Within LAK with a full core hole on r2SCAN geometries, an O atom (neighbours Zn at 1.99 Å (which has 4 O), In at 2.01 Å (5 O), In at 2.18 Å (6 O); 3.32 Å from the defect) at an O vacancy (charge 0; the missing O was bonded to 1 In and 3 Zn; nearest metals Zn at 1.6 Å, In at 1.7 Å, Zn at 1.8 Å, Zn at 2.8 Å and Zn at 3.3 Å) in InGaZnO4 (amorphous) (remark: such values missed their lab check; a learned potential made the glass; includes a lasting rearrangement of the glass) is found to have a change in oxygen K-edge X-ray absorption onset energy from that of the same atom without the defect of -0.89 eV and a ΔE_centroid (O K-edge XAS, relative to the same atom without the defect) of 0.17 eV. The Ge_{Si}-O_{i} complex in low quartz (SiO2) (charge +2, spin 1, about C1 symmetry, nucleus: O with 1 Si at 1.64 Å and 1 Ge at 1.72 Å, 2.61 Å from the atom with the most spin) was studied in DD-PBE0 on HSE06 geometries, where its ¹⁷O A_iso equals -2.53 MHz, its axial component of the ¹⁷O hyperfine tensor, (A∥ − A_iso)/2 equals -1.41 MHz, its eQV_zz/h at the ¹⁷O nucleus equals -6.58 MHz and its ∫(ρ↑ − ρ↓) dV over the atom's Voronoi cell equals 0.011 electrons.